First-principles data

vdW-DF3-opt2 run on MgPb2S2Se in I4mm finished: ΔE_f = -0.8 eV per atom
SCAN run on HfFe6Ge6 in P6/mmm, -2.4% biaxial strain in the (10-10) plane, other dimensions held finished: net spin moment = 0.9 Bohr magnetons per atom